{"formula": "Ga1 N1 Ti1 V1 (10-12)", "sg": "P-3m1", "xc": "r²SCAN", "surface formation energy [J/m2]": 2.1}
{"formula": "B6 Mn23 (100)", "sg": "Fm-3m", "xc": "r²SCAN", "surface formation energy [J/m2]": 2.4}
{"formula": "As1 In2 Sb1 (110)", "sg": "P-4m2", "xc": "r2SCAN+rVV10", "surface formation energy [J/m2]": 0.7}
{"formula": "Y5Ir3", "sg": "P63/mcm", "case": "(10-12) surface", "xc": "r²SCAN", "surface formation energy [J/m2]": 1.0}
{"formula": "MnFe4Ga", "sg": "P-3m1", "case": "(11-21) surface", "xc": "r²SCAN", "surface formation energy [J/m2]": 2.2}
{"formula": "Ca2ZrF8", "sg": "I-42m", "case": "(112) surface", "xc": "r²SCAN", "surface formation energy [J/m2]": 0.6}
{"formula": "CdV2O4", "sg": "Fd-3m", "case": "(210) surface", "xc": "r²SCAN", "surface formation energy [J/m2]": 1.3}
{"formula": "Ge3 La2 Pt1 (20-21)", "sg": "P-3m1", "xc": "r²SCAN", "remark": "perhaps lowered by a distortion", "surface formation energy [J/m2]": 0.9}
{"formula": "Ti2CrRh", "sg": "Fm-3m", "case": "(221) surface", "xc": "r²SCAN", "surface formation energy [J/m2]": 2.2}
{"formula": "ScGa3N4", "sg": "Cm", "case": "(10-1) surface", "xc": "r²SCAN", "surface formation energy [J/m2]": 1.7}
{"formula": "Ba1 La2 Se4 (100)", "sg": "I-42d", "xc": "r²SCAN", "surface formation energy [J/m2]": 0.6}
{"formula": "LiH2AsO4 (lithium dihydrogen arsenate)", "sg": "Pna21", "case": "(100) facet", "xc": "r²SCAN", "surface formation energy [J/m2]": 0.4}
{"formula": "ScAuGe", "sg": "P63mc", "case": "(0001) surface", "xc": "LDA", "surface formation energy [J/m2]": 1.5}
{"formula": "B2 HfCo (221)", "sg": "Pm-3m", "xc": "r²SCAN", "surface formation energy [J/m2]": 2.5}
{"formula": "Fe4 Mn1 Ti1 (0001)", "sg": "P-3m1", "xc": "r²SCAN", "surface formation energy [J/m2]": 2.4}
{"formula": "Ge3 Rh2 (11-20)", "sg": "R-3c", "xc": "r²SCAN", "surface formation energy [J/m2]": 0.9}